Computed values

one adsorbed Os atom on an Ag(111) substrate by GGA-PBEsol (remark: the same calculation in r2SCAN+rVV10 missed its lab check on metal adatoms) -> adsorption energy referenced to the isolated gas-phase atom (negative if bound) -3.294 eV